Computed values

Q: What does LDA give for Pb₃SiSn (R3m)?
A: The E_form is 0.3 eV atom⁻¹.

Task: estimate the r²SCAN result for GePdPt₇Si₇ (Pm).
Answer: E_form -0.7 eV atom⁻¹

Task: estimate the GGA-PBE result for Mo₂NbO₈Ti (Pmmm).
Answer: E_form -2.3 eV atom⁻¹

Q: What does MACE-MPA-0 (machine-learned potential) give for Cd₄SeTe₃ (P4/mmm)?
A: The E_form is -0.3 eV atom⁻¹.